Compound & Space group & Case & Method & Remark & Axial ¹⁹⁵Pt hyperfine coupling b (A∥ = a + 2b) [MHz] \\
\hline
α-Al$_2$O$_3$ & R$\bar{3}$c & substitutional Pt impurity at the Al site (Pt$_{Al}$), charge -2, spin 1/2, about C1 symmetry, nucleus: Pt with 3 O at 2.01 to 2.12 Å, part of the defect and with the most spin & PBEsol on HSE06 geometries & transition-metal guests' couplings missed their lab check; this charge is never the stable one; the orbital term is left out, and may be large & -267 \\
zinc-blende GaAs & - & substitutional Pt impurity at the Ga site (Pt$_{Ga}$), charge 0, spin 3/2, about Td symmetry, nucleus: Pt with 4 As at 2.44 Å, part of the defect and with the most spin & PBEsol on HSE06 geometries & transition-metal guests' couplings missed their lab check; the ground state is unsure; the orbital term is left out, and may be large & 0.00 \\
zinc-blende GaP & F-43m & Pt on Ga's site, charge +1, spin 1, about Cs symmetry, nucleus: Pt with 4 P at 2.31 to 2.34 Å, part of the defect and with the most spin & PBEsol on HSE06 geometries & transition-metal guests' couplings missed their lab check; the ground state is unsure; the orbital term is left out, and may be large & -91.6 \\